First-principles data

monoclinic HfO2 in P21/c, Sn on Hf's site next to a vacancy of O
functional: PBE0
complex binding energy ((Sn$_{Hf}$–V$_{O}$)$^{••}$ from Sn$_{Hf}^{×}$ + V$_{O}^{••}$, isolated defects minus complex): 0.38 eV
complex binding energy ((Sn$_{Hf}$–V$_{O}$)$^{×}$ from Sn$_{Hf}^{×}$ + V$_{O}^{×}$, isolated defects minus complex): 1.99 eV
complex binding energy ((Sn$_{Hf}$–V$_{O}$)′ from Sn$_{Hf}$′ + V$_{O}^{×}$, isolated defects minus complex): 2.09 eV
complex binding energy ((Sn$_{Hf}$–V$_{O}$)′′ from Sn$_{Hf}$′′ + V$_{O}^{×}$, isolated defects minus complex): 1.33 eV